TaNbW₂C₂N₂ in Pmm2, (3+3) SL; r2SCAN meta-GGA; mean nearest-neighbour (NN) distance of niobium for a coordination number of 6: 2.235 Å
ZrNbN₂ in C2/m; r2SCAN meta-GGA; mean nearest-neighbour (NN) distance of niobium for a coordination number of 6: 2.230 Å
NbVO₄ in Cmmm, (1+1) SL; DFT (PBEsol); mean nearest-neighbour (NN) distance of niobium for a coordination number of 6: 2.001 Å
Sc2TaNbO8 in Pmmm, 1 + 1 superlattice; DFT (PBE); mean nearest-neighbour (NN) distance of niobium for a coordination number of 6: 2.009 Å
BaCaZrNbO₆ in Cm, (1+1) SL; r2SCAN meta-GGA; mean nearest-neighbour (NN) distance of niobium for a coordination number of 6: 2.043 Å; mean nearest-neighbour (NN) distance of zirconium for a coordination number of 6: 2.074 Å
LaScNb₂O₈ in Cm; DFT (PBEsol); mean nearest-neighbour (NN) distance of niobium for a coordination number of 6: 1.993 Å